Calculations on a P_Si center in beta-Si3N4 in P6_3/m (total magnetization (μB): 0 for q = -1, 1 for q = -2) with DD-r²SCAN (remark: it has rearranged away from the named sites; one charge is never the lowest (negative U); such values missed their lab check) yield a vertical photoionization energy (electron release from charge -2) of 3.40 eV and a vertical emission energy if radiative (hole capture at charge -2) of 3.55 eV. Calculations on a Tl_Si center in diamond cubic Si (charge 0, spin 1/2, about C3v symmetry, nucleus: Tl with 4 Si at 2.52 to 2.64 Å, part of the defect, 2.64 Å from the atom with the most spin) with DD-PBE0 on HSE06 geometries (remark: probably depends on the cell's size) yield a net spin on the atom (in its Voronoi cell) of 0.077 electrons. Calculations on the reaction HfCl4 → HfCl3* + Cl* at a full inhibitor layer of acetylacetone (enol) (bound by Hacac → C5H7O2* + ½ H2; 2.7 per nm²) on bare Co(0001) (1.47 nm² cell, gas at 10 Pa) with transition-state theory on r²SCAN+rVV10 (remark: not checked against measurements; from a constrained structure, not a true saddle; the inhibitors move aside, over an unknown barrier; the top may be a constrained point on the way into the layer; with estimated vibrations) yield a log10 of the prefactor of the reaction from the adsorbed state in s⁻¹ (250 °C) of 12.1 and a log10 of the rate constant of the reaction from the adsorbed state in s⁻¹ (250 °C) of 12.1. Calculations on cyclo[C(C(C)(CH3))CHCHC(C)CHCH](ads) → cyclo[C(C(C)(CH3))CHCC(C)CHCH](ads) + H(ads) on Ru(10-11) with rev-vdW-DF2 (remark: this method missed its lab check) yield an activation barrier from the adsorbed reactant of 0.73 eV. Calculations on an In atom (bonded to 5 O; 2.90 Å from the defect) at interstitial H (charge +1; as a hydroxyl; nearest metals Zn at 2.5 Å, Ga at 2.5 Å, In at 2.6 Å, In at 2.8 Å and In at 2.9 Å) in non-crystalline In–Ga–Zn oxide with [In]:[Ga]:[Zn] = 3:1:2 with DFT-r2SCAN (remark: such values missed their lab check, which had only other elements; a learned potential made the glass) yield a quadrupole coupling C_Q of ¹¹⁵In of -314 MHz and a field-gradient asymmetry η of 0.46. Calculations on a surface O atom (bonded to 2 Si; 1.6 Å below the surface's top heavy atom; one of 14 alike) of amorphous SiO2 with 4.1 Si-CH3 groups/nm² with r²SCAN ΔSCF on r²SCAN+rVV10 geometries (remark: its lab check passed, but had no case like this; one small patch, and a learned potential made the glass) yield a core-level O 1s binding energy (from the vacuum level, calibrated to one measured line) of 537.11 eV, a core-level O 1s binding-energy shift (relative to the substrate's own line) of -0.23 eV, an initial-state part of the O 1s shift (relative to the substrate's own line) of -0.17 eV and a final-state (screening) part of the O 1s shift (relative to the substrate's own line) of -0.06 eV. Calculations on an O atom (bonded to 2 In and 1 Ga; 2.79 Å from the defect) at an O vacancy (charge 0; the missing O was bonded to 2 Ga and 1 Zn; nearest metals Ga at 1.4 Å, Ga at 1.6 Å, Zn at 2.2 Å, Ga at 3.3 Å and In at 3.3 Å) in amorphous InGaZnO4 of low density (5.24 g/cm³) with DFT-r2SCAN (remark: such values missed their lab check; a learned potential made the glass) yield a quadrupole coupling C_Q of ¹⁷O of 5.40 MHz and a field-gradient asymmetry η of 0.33. With r²SCAN+rVV10, we obtain for rutile TiO2 ((100) film at -0.5% biaxial strain, space group Pnnm) (remark: not checked against measurements) a strain energy relative to the stress-free cell of 1.6 meV per formula unit and a mean in-plane stress (positive if tensile) of -1.7 GPa. Calculations on interstitial Mo in tetragonal BaTiO3 in P4mm (in the growth that favours it most, with chemical potentials relative to the elements of 0 eV for Mo) with r²SCAN with HSE06 band edges (remark: the perfect host is probably unstable at 0 K; a lower state may be missing; not checked against measurements) yield a formation energy with Fermi level at valence band top (charge +5) of -6.12 eV, a formation energy with Fermi level at valence band top (charge +4) of -4.25 eV, a formation energy with Fermi level at valence band top (charge +3) of -2.08 eV, a formation energy with Fermi level at valence band top (charge +2) of 0.31 eV, a formation energy with Fermi level at valence band top (charge +1) of 3.11 eV and a formation energy with Fermi level in mid gap of 2.14 eV. Calculations on neutral loss of CH3 on electron ionization of gaseous AcOH (products: HOCO⁺ + CH3 + 2 e⁻) (parent molecule: acetic acid) with CCSD(T)//ωB97X-D3(BJ) yield a thermochemical threshold energy at 0 K of 12.04 eV. Calculations on SrNi2Ge in P6_3/mmc (monocrystalline with (0001) top facet, current flow along [11-20], zero surface specularity) with r²SCAN + a Boltzmann size-effect model (remark: not checked against measurements; its bulk resistivity comes from a calculation that missed its lab check) yield a thin-film resistivity at 295 K (5 nm thick) of 10.1 μΩ cm, a thin-film resistivity at 295 K (10 nm thick) of 9.01 μΩ cm and a thin-film resistivity at 295 K (20 nm thick) of 8.39 μΩ cm. Calculations on O vacancy (V_O) in an MIM stack of amorphous ZrO2 with Pt(111) electrodes (interface #2, 2.1 Å from the electrode's outermost atomic layer, first shell of 1 Pt and 3 Zr, 9.9×10¹³/cm²) with DFT-HSE06 (remark: one site in one model; includes a wider rearrangement of the stack; run without spin; only its sign was checked against measurements) yield a shift of the electron barrier (positive if the effective work function rises) of -0.17 eV.